Simulation summary

crystal & space group & case & functional & net μ_spin per cell [μ_B] & largest local spin magnetic moment μ_spin [μ_B] \\
\hline
tetragonal iron diindium tetraselenide & I-4, No. 82 & Bi_Fe, 1/5 substitution & r2SCAN+rVV10 & 15 & 3.337 \\